First-principles data

We ran r²SCAN on an O atom (bonded to 1 In, 1 Ga and 1 Zn; 3.96 Å from the defect) at interstitial H (charge -1; as a hydroxyl; nearest metals Ga at 2.5 Å, In at 2.7 Å, Zn at 3.0 Å, In at 3.4 Å and In at 3.5 Å) in melt-quenched amorphous InGaZnO₄ (quench rate 270 K/ps) (remark: such values missed their lab check; a learned potential made the glass; it may ionize in a larger cell; metals trap two of the electrons, and in HSE06 such forms are almost never as stable as charge +1) and found that its NQCC C_Q for ¹⁷O is 4.97 MHz and its asymmetry ηQ of the quadrupole coupling tensor is 0.08.
We ran HSE06 on r2SCAN geometries on an O atom (of a hydroxyl; neighbours Zn at 2.06 Å (which has 4 O), Zn at 2.11 Å (4 O), In at 2.25 Å (6 O); H at 1.001 Å; 1.0 Å from the defect) at interstitial H (charge +1; as a hydroxyl; nearest metals Zn at 2.4 Å, Zn at 2.5 Å, In at 2.5 Å, Zn at 2.5 Å and Ga at 2.6 Å) in amorphous In-Ga-Zn-O (In:Ga:Zn = 5:1:6) (remark: such values missed their lab check; a learned potential made the glass) and found that its NQCC C_Q for ¹⁷O is 4.63 MHz and its asymmetry ηQ of the quadrupole coupling tensor is 0.62.
We ran r2SCAN with semicore states on an O atom (bonded to 1 In and 3 Zn at 1.91 to 2.26 Å) in amorphous In-Ga-Zn-O (In:Ga:Zn = 1:1:2) (quenched structure 5, no defects) (remark: such values missed their lab check; a learned potential made the glass) and found that its NQCC C_Q for ¹⁷O is 2.39 MHz.
When an O atom (bonded to 2 In, 1 Ga and 1 Zn at 1.85 to 2.33 Å) in amorphous In-Ga-Zn oxide (In:Ga:Zn = 2:1:1) (defect-free, quenched sample 5) is calculated with r²SCAN (remark: such values missed their lab check; a learned potential made the glass), the NQCC C_Q for ¹⁷O is -1.76 MHz and the asymmetry ηQ of the quadrupole coupling tensor is 0.60.
We ran LAK on r2SCAN geometries on an O atom (bonded to 2 Ga and 1 Zn; 3.86 Å from the defect) at interstitial H (charge +1; as a hydroxyl; nearest metals Ga at 2.3 Å, Zn at 2.3 Å, Ga at 2.4 Å, Ga at 2.6 Å and Zn at 2.8 Å) in amorphous Ga-Zn oxide (Ga:Zn = 1:1) (remark: such values missed their lab check; a learned potential made the glass) and found that its NQCC C_Q for ¹⁷O is 5.93 MHz.
When an O atom (bonded to 3 In and 1 Zn; 3.62 Å from the defect) at interstitial H (charge +1; as a hydroxyl; nearest metals Zn at 2.4 Å, In at 2.7 Å, In at 2.9 Å, In at 2.9 Å and In at 2.9 Å) in amorphous In-Ga-Zn oxide (In:Ga:Zn = 5:1:3) is calculated with HSE06 on r2SCAN geometries (remark: such values missed their lab check; a learned potential made the glass; includes a lasting rearrangement of the glass), the NQCC C_Q for ¹⁷O is 3.02 MHz.
When an O atom (bonded to 3 In and 1 Zn; 2.26 Å from the defect) at interstitial H (charge -1; as a hydroxyl; nearest metals In at 2.4 Å, In at 2.7 Å, In at 2.7 Å, In at 2.7 Å and In at 2.8 Å) in a-InZnO (In:Zn = 5:1) is calculated with LAK on r2SCAN geometries (remark: such values missed their lab check; a learned potential made the glass; it may ionize in a larger cell; metals trap two of the electrons, and in HSE06 such forms are almost never as stable as charge +1; the sign means little, as η is near 1), the NQCC C_Q for ¹⁷O is -1.85 MHz.
We ran LAK on r2SCAN geometries on an O atom (bonded to 4 In; 2.58 Å from the defect) at interstitial H (charge -1; as H on metal; nearest metals In at 1.9 Å, In at 2.0 Å, Ga at 2.8 Å, In at 3.0 Å and In at 3.1 Å) in amorphous In-Ga-Zn-O (In:Ga:Zn = 4:1:1) (remark: such values missed their lab check; a learned potential made the glass; usually not the lowest form at this charge) and found that its NQCC C_Q for ¹⁷O is 1.53 MHz.
When an O atom (bonded to 2 In and 1 Ga; 2.67 Å from the defect) at interstitial H (charge -1; as H on metal; nearest metals Ga at 1.6 Å, Zn at 2.0 Å, In at 2.7 Å, Zn at 3.0 Å and Zn at 3.3 Å) in amorphous In-Ga-Zn-O (In:Ga:Zn = 4:2:3) is calculated with HSE06 on r2SCAN geometries (remark: such values missed their lab check; a learned potential made the glass; usually not the lowest form at this charge), the NQCC C_Q for ¹⁷O is 5.48 MHz.
When an O atom (bonded to 1 In, 1 Ga and 2 Zn at 1.94 to 2.11 Å) in amorphous In-Ga-Zn-O (In:Ga:Zn = 1:1:4) (quenched structure 1, no defects) is calculated with r²SCAN (remark: such values missed their lab check; a learned potential made the glass), the NQCC C_Q for ¹⁷O is 2.56 MHz and the asymmetry ηQ of the quadrupole coupling tensor is 0.57.
When an O atom (bonded to 2 In and 2 Zn at 1.96 to 2.14 Å) in a-InZnO (In:Zn = 2:1) (quenched structure 1, no defects) is calculated with r2SCAN with semicore states (remark: such values missed their lab check; a learned potential made the glass), the NQCC C_Q for ¹⁷O is 2.53 MHz.
When an O atom (bonded to 1 In and 2 Ga; 2.04 Å from the defect) at interstitial H (charge +1; as a hydroxyl; nearest metals Ga at 2.5 Å, In at 2.7 Å, Zn at 2.7 Å, In at 2.9 Å and Ga at 2.9 Å) in amorphous In-Ga-Zn-O (In:Ga:Zn = 1:2:1) is calculated with HSE06 on r2SCAN geometries (remark: such values missed their lab check; a learned potential made the glass), the NQCC C_Q for ¹⁷O is 3.65 MHz.
We ran r²SCAN on an O atom (bonded to 4 Zn; 3.34 Å from the defect) (the higher in coupling of 2 such) at an O vacancy (charge 0; the missing O was bonded to 1 In and 3 Zn; nearest metals Zn at 1.7 Å, Zn at 1.8 Å, In at 2.0 Å, Zn at 2.4 Å and In at 3.3 Å) in amorphous In-Zn oxide (In:Zn = 1:3) (remark: such values missed their lab check; a learned potential made the glass) and found that its NQCC C_Q for ¹⁷O is 2.20 MHz and its asymmetry ηQ of the quadrupole coupling tensor is 0.59.
We ran r²SCAN on an O atom (bonded to 3 In at 2.03 to 2.36 Å) in amorphous In-Ga-Zn-O (In:Ga:Zn = 2:1:2) (quenched structure 4, no defects) (remark: such values missed their lab check; a learned potential made the glass) and found that its NQCC C_Q for ¹⁷O is 5.00 MHz and its asymmetry ηQ of the quadrupole coupling tensor is 0.49.
When an O atom (bonded to 2 In, 1 Ga and 1 Zn; 3.43 Å from the defect) at interstitial H (charge +1; as a hydroxyl; nearest metals Zn at 2.4 Å, In at 2.6 Å, In at 2.7 Å, Zn at 2.8 Å and Ga at 2.9 Å) in amorphous In-Ga-Zn oxide (In:Ga:Zn = 2:2:1) is calculated with LAK on r2SCAN geometries (remark: such values missed their lab check; a learned potential made the glass), the NQCC C_Q for ¹⁷O is -3.11 MHz.
When an O atom (bonded to 1 In and 2 Ga; to 2 Ga without the defect; 2.81 Å from the defect) at an O vacancy (charge 0; the missing O was bonded to 2 In and 2 Ga; nearest metals Ga at 1.5 Å, In at 1.9 Å, In at 2.3 Å, Ga at 2.5 Å and Ga at 3.4 Å) in a-InGaO (In:Ga = 1:2) is calculated with r²SCAN (remark: such values missed their lab check; a learned potential made the glass), the NQCC C_Q for ¹⁷O is -4.43 MHz and the asymmetry ηQ of the quadrupole coupling tensor is 0.82.